Simulation summary

When the reaction CH3CH2I* → CH2CH2I* + H* on Ru(0001) precovered with 4.9 C2H5 per nm² (1.02 nm² cell) is calculated with RPBE//rev-vdW-DF2 (remark: the layer has a lower arrangement that the search missed; the barrier may be too high, as the path starts above the reactants' lowest state; the search may have missed a lower arrangement of the layer; the clean surface's value is doubtful), the transition-state destabilisation relative to the clean surface, both energies referenced to the gas (positive = less stable) is 2.29 eV.
We ran binary-encounter-Bethe (BEB) theory on G0W0 levels//ωB97X-D3(BJ) on gaseous MgH(NH2) (name: amidohydridomagnesium) (remark: not checked against measurements) and found that its electron kinetic energy at the ionisation cross-section peak (E_peak) is 60 eV.
We ran CCSD(T)//PBE0-D3(BJ) on the gas-phase reaction NiCp(NO) → Ni(NO) + Cp (remark: not checked against measurements; the program warned about an electronic state; a large T1 diagnostic) and found that its heat of reaction, ΔH, at 298 K is 499.3 kJ mol⁻¹.
We ran r²SCAN on an O atom (bonded to 3 In; to 3 In and 1 Ga without the defect; 2.88 Å from the defect) at an O vacancy holding two H (charge +2; as one H on metal and a hydroxyl; the missing O was bonded to 4 In; nearest metals In at 2.1 Å, In at 2.5 Å, In at 2.6 Å, In at 3.1 Å and In at 3.7 Å) in a-In–Ga–Zn–O with cation ratio In:Ga:Zn = 3:1:1 (remark: not checked against measurements; a learned potential made the glass; without the cell's charged background, about 0.2 eV higher per unit of positive charge; with the core hole its sign may differ) and found that its O 1s binding energy shift in the initial-state approximation, relative to the O mean in the pristine film is 0.10 eV and its change in the atom's initial-state O 1s binding energy on introducing the defect is -0.05 eV.
When nonpolar layered hexagonal AlN with its layers held flat and silicon substituting for 2.08% of the cations and carbon for 2.08% of the anions (stress-free, one quasi-random Al47SiCN47 cell) is calculated with r2SCAN+rVV10 (remark: not checked against measurements), the a-axis lattice parameter is 3.287 Å and the lattice parameter c is 4.144 Å.
We ran HSE06 on the (Ca_La + H_i) complex in rhombohedral LaAlO3 in R-3c (in its lowest form at each charge) (remark: rough, as the host's stress is far from linear; the supercell may bias an open shell's anisotropy; it may have changed its form; not checked against measurements) and found that its ΔE_form (+1% strain, uniaxial stress ∥ [100], q = +1, E_F at VBM, most stable orientation) is 14 meV.
We ran HSE06 on r2SCAN geometries on an O atom (bonded to 1 In and 2 Zn; 3.99 Å from the defect) at interstitial H (charge +1; as a hydroxyl; nearest metals Zn at 2.2 Å, In at 2.5 Å, Zn at 2.5 Å, In at 2.5 Å and In at 2.6 Å) in a-In–Ga–Zn–O with cation ratio In:Ga:Zn = 5:1:6 (remark: such values missed their lab check; a learned potential made the glass) and found that its electric quadrupole coupling constant C_Q of the O-17 nucleus is -3.62 MHz.
We ran HSE06 on the (F_O + Hf_Ge) complex in α-quartz GeO2 (charge 0, spin 1/2, about C1 symmetry, nucleus: Hf with 3 O at 1.90 to 1.93 Å and 1 F at 1.97 Å, part of the defect, 3.17 Å from the atom with the most spin) (remark: this charge is never the stable one) and found that its integrated spin magnetization in the atom's Voronoi volume is 0.049 electrons, its s contribution to the site's PAW-sphere spin magnetisation is 0.001 electrons, its N_p↑ − N_p↓ in the atom's PAW sphere is 0.003 electrons and its d-projected spin magnetization within the atom's PAW sphere is 0.007 electrons.
When a C atom (in a molecule with no bond to the surface; bonded to 3 C and Ir) of intact adsorbed (1,3-cyclohexadiene)(methylcyclopentadienyl)iridium on SiO2(101) (α-cristobalite, single SiOH: 4.9 nm⁻²) (coverage 0.61 per nm²) is calculated with PBEsol ΔSCF on r2SCAN+rVV10 geometries (remark: its lab check passed, but had no case like this), the C 1s core-level binding energy (CLBE, from the surface's pre-adsorption vacuum level, aligned to one measured peak) is 290.45 eV.
When BP (space group F-43m) doped with Si to 1.3×10²¹ cm⁻³ (3.12% substitution of P) (periodic array of neutral dopants, at the undoped r2SCAN lattice, no spin-orbit coupling) is calculated with r²SCAN (remark: not checked against measurements), the rms hole–impurity matrix element times supercell volume at momentum transfer 0.69 Å⁻¹, 0.43 eV from the band edge is 60 eV Å³.
We ran r2SCAN with HSE06 band edges on vanadium at the Al position in ordered Ga0.875Al0.125As in F-43m (an ordered alloy) (remark: a charge may not be stable; this method missed its lab check) and found that its upper limit of the stable charge-state range is 0.00 e and its lowest thermodynamically stable charge state is -1 e.
We ran rev-vdW-DF2 on subsurface interstitial F under the Co/Si-terminated CoSi2(110) surface (1.2 F atoms/nm², most stable site up to 2.15 Å deep) and found that its frequency ν of the softest of the three localized F modes with the host held fixed is 162 cm⁻¹, its middle of the three vibrational frequencies of F (host atoms fixed) is 354 cm⁻¹ and its wavenumber ν̃ of the highest of three localised fluorine vibrations in a static lattice is 496 cm⁻¹.